DFT results

1. PtSnS3 (Pnma): HSE06+D3 volume 19.4 Å³/atom
2. NaZnP (Pnma): optB86b-vdW volume 17.6 Å³/atom
3. TiNiBe$_2$ (P4/mmm, no. 123): r2SCAN meta-GGA volume 10.7 Å³/atom
4. NaBiNb2S4 (R-3m): DFT-LDA volume 18.9 Å³/atom
5. Sm$_2$VO$_4$(PO$_4$) (C2/m, no. 12): r2SCAN meta-GGA volume 13.3 Å³/atom
6. PaRuGa$_2$ (Cmcm, no. 63): r2SCAN meta-GGA volume 18.2 Å³/atom
7. Pb$_2$InS$_2$I (R3m, no. 160): r2SCAN meta-GGA volume 31.3 Å³/atom
8. GaAl (Aem2): r2SCAN meta-GGA volume 19.5 Å³/atom